Computed values

Within r2SCAN+rVV10, chalcopyrite ZnSnAs2 [I-42d] (at 600 K) is found to have a phonon thermal conductivity of 7.8 W m⁻¹ K⁻¹, a κ_L (isotopically pure) of 7.9 W m⁻¹ K⁻¹, a polycrystalline lattice thermal conductivity (100 nm grain size) of 4.0 W m⁻¹ K⁻¹, a phonon thermal diffusivity D_ph of 4.8 mm²/s, an isochoric heat capacity per unit volume of 1.63 MJ/(m³ K) and a heat-capacity-weighted anharmonic linewidth (% of frequency) of 2.6.